compound; system; method; remark; result
hydroxylated monoclinic ZrO2(-111), with 4.5 bridging OH per nm²; "surface Zr atom (bonded to 6 O, and to N of the adsorbate; 1.5 Å below the adsorbate-free surface's top heavy atom) beside intact adsorbed SiMe3(NMe2), coverage 0.75 per nm²"; r2SCAN ΔSCF on r2SCAN+rVV10 geometries; "its lab check passed, but had no case like this; a bond of the surface opens; less sure for a transition metal in a compound"; "Zr 3d5/2 binding energy shift relative to the substrate peak -0.09 eV; initial-state part of BE(Zr 3d5/2) − BE(substrate Zr 3d5/2) -0.12 eV; Zr 3d5/2 XPS shift due to final-state effects, measured from the substrate's own peak 0.03 eV"
non-crystalline SiO2 carrying 4.1 OH per nm² of surface; "Zr atom (in C12H34N4Zr; bonded to 4 N, and to O of the surface) of reacted Zr(NEtMe)4 (turned into C12H34N4Zr (with H2 from the slab, on O)), adsorbed at a surface density of 0.69 × 10¹⁴ per cm²"; HSE06 ΔSCF on r2SCAN+rVV10 geometries; "not checked against measurements; one small patch, and a learned potential made the glass; the surface is metastable, as it has a lower form; other products may be lower; less sure for a transition metal in a compound"; core-level Zr 3d5/2 binding-energy shift (relative to Zr bonded to 4 N in gaseous Zr(NEtMe)4) 1.90 eV